Computed values

reaction Ir(acac)(CO)2(g) + 6 HCOOH(g) → Ir(s) + 13 CO(g) + 13/2 H2(g) + 3 H2O(g), acac: acetylacetonate | r2SCAN+rVV10//rev-vdW-DF2 (remark: this method missed its lab check, putting depositions too far uphill) | electronic reaction energy: 15.39 eV | reaction free energy with each gas at 1 bar (200 °C): 2.82 eV | reaction free energy with each gas at 1 bar (300 °C): 0.63 eV | reaction free energy with each gas at 1 bar (400 °C): -1.55 eV
ZnInGaO4 in R3m, N_O defect, orientationally averaged, ordered configuration, Ga3Zn1-coordinated O site, defect charge -1, scattering by free carriers not included | r2SCAN + T-matrix and Boltzmann transport (remark: this method missed its lab check on dopants that give free carriers; the defect's scattering is probably a little low; the real, disordered material conducts heat much less well) | lattice thermal conductivity at 300 K (1e17 defects/cm³): 24.8 W/(m K) | lattice thermal conductivity at 300 K (1e18 defects/cm³): 24.8 W/(m K) | lattice thermal conductivity at 300 K (1e19 defects/cm³): 24.7 W/(m K) | lattice thermal conductivity at 300 K (1e20 defects/cm³): 23.9 W/(m K) | lattice thermal conductivity at 300 K (1e21 defects/cm³): 19.7 W/(m K)
fcc Cu Σ3(111)[1-10] symmetric tilt GB (coherent twin) with C solute, solute in interstitial positions, 1.51 per nm² of boundary area | r²SCAN (remark: the solute's site lies off the boundary plane) | shortest C-Cu distance: 1.91 Å | Bader charge of the C solute: -1.01 e | expansion normal to the boundary, relative to the clean one: 0.07 Å
dissociative electron attachment to gas-phase CBrI3 yielding CI3⁻ + Br | PBE0-D3(BJ)//ωB97X-D3(BJ) (remark: not checked against measurements) | thermochemical threshold energy at 0 K: -0.23 eV
NiAl in Pm-3m, step along [010] on the Al-ended (100) surface, unreconstructed, one layer high, from the vicinal (301) surface with terraces 8.6 Å wide, second lowest-energy edge termination in PBEsol at midway chemical potentials, whose least coordinated atom is Al with 6 neighbours, with 0.5 more Al atoms per period than the crystal and its terraces would have | RPBE on rescaled PBEsol geometries (remark: such dipoles came out smaller than the few measured ones) | step dipole moment per period (positive if it lowers the work function): -0.147 D
2×1 reconstruction of the Si0.5Ge0.5 (100) surface terminated with one chlorine per dimerized atom, reaction AsH3 → AsH2* + H*, 1.22 nm² slab cell, gas phase at 10 Pa | transition-state theory on rev-vdW-DF2//r2SCAN+rVV10 (remark: this method missed its lab check on sticking probabilities; one random arrangement of the alloy; with estimated vibrations) | log10 of the rate constant of the reaction from the adsorbed state in s⁻¹ (250 °C): -3.6
gas-phase ion-pair dissociation e⁻ + RuBr2 → RuBr⁺ + Br⁻ + e⁻ | PBE0-D3(BJ)//ωB97X-D3(BJ) (remark: not checked against measurements) | thermochemical threshold energy at 0 K: 8.18 eV
3R-MoS2 in R3m, Sn_S defect, Wyckoff 3a site, 3-fold coordinated by Mo, mean neighbour distance 2.40 Å | r2SCAN+rVV10 with HSE06 band edges | zero phonon line (electron capture at charge 0): 0.82 eV | relaxation energy (electron capture at charge 0): 0.10 eV | mean phonon energy (electron capture at charge 0): 25 meV | lower bound on the Huang Rhys factor (electron capture at charge 0): 4.0 | classical barrier to nonradiative capture (electron capture at charge 0): 1.25 eV | emission width at 300 K (electron capture at charge 0): 0.18 eV
dimerized Si(100) (2×1) fully covered by OH/H pairs, one per dimer, with the OH groups in line along one side of the row, surface O atom (bonded to H and Si, and to Ta of the adsorbate; 0.1 Å above the adsorbate-free surface's top heavy atom) beside intact adsorbed Ta(NMe2)5, adsorbed at a surface density of 0.85 × 10¹⁴ per cm² | r2SCAN ΔSCF on r2SCAN+rVV10 geometries (remark: its lab check passed, but had no case like this) | core-level O 1s binding energy (from the vacuum level of the adsorbate-free surface, calibrated to one measured line): 536.60 eV
W(001)/orthorhombic Hf0.5Zr0.5O2/W(001) stack with 6.0 extra O atoms per nm², W atom (bonded to 3 O at 1.98 to 2.39 Å and 7 W at 2.75 to 3.31 Å; in the electrode's outer plane that the polarization points away from) in a stack | PBEsol ΔSCF on r2SCAN geometries (remark: atoms' shifts narrowly missed their lab check; one small model of the interface; the stack has a lower, rebuilt form) | core-level W 4f7/2 binding energy (from the Fermi level, calibrated to one measured line): 31.92 eV | core-level W 4f binding-energy shift (relative to the mean line inside the electrode): 0.87 eV | initial-state part of the W 4f shift (relative to the mean line inside the electrode): 1.04 eV | final-state (screening) part of the W 4f shift (relative to the mean line inside the electrode): -0.17 eV
second transition state in the aqueous oxidation of the Si-Si bond of Si(SiH3)F2-SiH3 (a cluster model of silicon) by H2O2, 3 further explicit waters, etchant at 1 mol/L, multistep oxidation; at this point: Si-O forms, Si-Si breaks, O-O breaks and H transfer | B3LYP-D4/C-PCM | Si-Si distance (bond to the leaving group): 2.446 Å | magnitude of the imaginary frequency: 272 cm-1
In-Ga-Zn oxide (amorphous, 2:1:2 metal atomic ratio), In atom (neighbours O at 2.00, 2.05, 2.08 and 2.10 Å; nearest metal Ga at 3.39 Å; 3.41 Å from the defect) at interstitial H (charge 0; as H on metal; nearest metals Zn at 1.7 Å, Ga at 3.0 Å, Zn at 3.4 Å, In at 3.4 Å and In at 3.5 Å) | r²SCAN (remark: a learned potential made the glass; the structure isn't a minimum in HSE06; this method's Ga and In couplings were 30 to 70% too small in two measured radicals; the isotropic part lacks core polarization; this form is never the stable one in HSE06) | isotropic ¹¹⁵In hyperfine coupling: -25.3 MHz | principal ¹¹⁵In hyperfine value (smallest in size): -24.4 MHz | principal ¹¹⁵In hyperfine value (middle in size): -25.3 MHz | principal ¹¹⁵In hyperfine value (largest in size): -26.2 MHz
a-In-Ga-O (cation ratio In:Ga = 3:1), O atom (bonded to 3 In and 1 Ga; 2.68 Å from the defect) at interstitial H (charge +1; as a hydroxyl; nearest metals In at 2.4 Å, Ga at 2.7 Å, In at 2.7 Å, In at 2.8 Å and In at 2.9 Å) | r²SCAN (remark: not checked against measurements; a learned potential made the glass; without the cell's charged background, about 0.2 eV higher per unit of positive charge; with the core hole its sign may differ) | initial-state O 1s binding-energy shift (relative to its element's mean in the defect-free film): 0.32 eV | initial-state O 1s binding-energy shift (relative to the same atom without the defect): 0.10 eV
SiO2 on Si(001) under 1.5% biaxial tension, O atom (bonded to 2 Si at 1.63 to 1.64 Å with an angle of 133°; 2.5 Å from the defect's centre; 2.8 Å into the amorphous SiO2 from the interface) at an O vacancy (charge 0; 2.6 Å into the amorphous SiO2 from the interface) in a stack | HSE06 ΔSCF (remark: atoms' shifts narrowly missed their lab check; one small model of the interface) | core-level O 1s binding-energy shift (relative to the same atom without the defect): -0.33 eV
Cl atom transfer from adsorbed SiCl2F2 to the Si-terminated NbSi2(10-12) surface, leaving SiClF2* | harmonic transition-state theory on r2SCAN+rVV10//rev-vdW-DF2 (remark: the same calculation in rev-vdW-DF2 missed its lab check on barriers) | log10 of the forward rate constant in s⁻¹ (200 °C): 7.2 | log10 of the forward rate constant in s⁻¹ (300 °C): 8.1 | log10 of the forward rate constant in s⁻¹ (400 °C): 8.7 | log10 of the backward rate constant in s⁻¹ (300 °C, per site at unit coverages): -0.2 | log10 of the reaction probability per collision from the gas (300 °C): -5.4
Mg in place of one Al atom 1.1 Å below the Al-terminated Al3Ta(110) surface | rev-vdW-DF2 | height of Mg above the clean surface's top atoms: -1.03 Å | displacement of Mg from the lattice site: 0.02 Å | distance from Mg to the nearest Al: 2.76 Å | distance from Mg to the nearest Ta: 2.79 Å | Bader charge of Mg: 1.41 e | largest displacement of a host atom: 0.07 Å
Ruddlesden-Popper phase Sr2TiO4, (001) film at +3% biaxial strain, space group Fmm2 | G0W0@PBEsol on r2SCAN+rVV10 geometries (remark: not checked against measurements; functionals give different space groups) | calculated band gap: 4.24 eV
MoP in P-6m2, free-standing 1.75 nm thick (0001) film, 11 atomic layers, both faces Mo-terminated, with 5.5 H atoms/nm² adsorbed in an ordered layer on the top face, 300 K, current along [11-20] | RPBE on rescaled r2SCAN geometries (remark: not checked against measurements) | ballistic conductance per width (Fermi level shifted by -0.2 eV): 12.8 G₀/nm | ballistic conductance per width (Fermi level shifted by -0.1 eV): 11.8 G₀/nm | ballistic conductance per width (Fermi level shifted by +0.1 eV): 11.5 G₀/nm | ballistic conductance per width (Fermi level shifted by +0.2 eV): 11.9 G₀/nm
single F atom on freestanding 1L h-BN with one V_B defect, where the atom lands | r2SCAN+rVV10 | distance from the sheet's mid-plane: 1.29 Å | Bader charge of F: -0.37 e | magnetic moment in the PAW sphere of F: 0.00 μB | shortest distance from the guest F to the sheet's N: 1.42 Å | largest displacement of an atom of the sheet: 0.78 Å | net spin moment: 0.00 μB
In-Ga-Zn oxide (amorphous, 2:1:1 metal atomic ratio), Ga atom (neighbours O at 1.84, 1.88, 1.93 and 1.95 Å; nearest metal In at 2.97 Å; 1.8 Å from the defect) at an O vacancy (charge +1; the missing O was bonded to 1 In, 2 Ga and 1 Zn; nearest metals Ga at 1.8 Å, Ga at 1.9 Å, In at 2.2 Å, Zn at 2.2 Å and In at 3.7 Å) | LAK on r2SCAN geometries (remark: not checked against measurements; a learned potential made the glass; the isotropic part lacks core polarization; this form is never the stable one in HSE06) | isotropic ⁶⁹Ga hyperfine coupling: 286 MHz | principal ⁶⁹Ga hyperfine value (smallest in size): 261 MHz | principal ⁶⁹Ga hyperfine value (middle in size): 263 MHz | principal ⁶⁹Ga hyperfine value (largest in size): 333 MHz
Al3Hf in I4/mmm, C_Al defect, Wyckoff position 2b (Al), D0_22 phase | r²SCAN (remark: not checked against measurements) | formation energy relative to that of C's most stable site (extreme Al-rich limit, where a native defect costs no energy): 1.67 eV | formation energy relative to that of C's most stable site (extreme Hf-rich limit, where a native defect costs no energy): 0.86 eV | formation energy relative to that of C's most stable site (chemical potentials midway between their two extremes): 1.26 eV
otherwise H-covered GaN(0001), reaction SiH2(g) + NH2* → NH(SiH3)* (insertion in a surface bond) at a surface Ga atom, H on three top atoms in four, a neighbouring Ga bears H, 1.05 nm² cell | ωB97M-V//r2SCAN+rVV10 (remark: not checked against measurements; a higher saddle may lie on the way; the surface rearranged as it relaxed) | activation barrier (from the adsorbed state): 3.59 eV | reverse barrier: 2.90 eV
α-quartz SiO2 in P3_221, Y_Si defect, charge 0, spin 1/2, about C1 symmetry, nucleus: Y with 6 O at 2.02 to 2.88 Å, part of the defect, 2.59 Å from the atom with the most spin | DD-PBE0 on HSE06 geometries | net spin on the atom (in its Voronoi cell): -0.004 electrons
wurtzite GaN with Sc on 8.33% of the cation sites, (0001) film at -1% biaxial strain, one quasi-random Ga44Sc4N48 cell, uniform polarization reversal through the layered hexagonal structure | GGA-PBEsol | spontaneous polarization (half the charge switched along c): 134.3 μC/cm²